First-principles data

r2SCAN+D4 predicts that a 2D slab of Bi2Te3 (space group R3m, No. 160) (layer number N = 1) has an ionization potential of 5.55 eV. As measured, Bi2Te3 (R-3m) has an ionisation energy of 5.3 eV (photoemission threshold). TASK predicts that alpha-UO3(10-10) surface (space group P-3m1, No. 164) (19.5 Å thick) has an ionization potential of 7.54 eV. HSEsol predicts that the (110) surface of ScNbO4 (space group C2/c) (9.0 Å film) has an ionization potential of 7.01 eV. HSE06 predicts that BeZnSn2As4(100) surface (space group I-4, No. 82) (14.3 Å thick) has an ionization potential of 5.19 eV.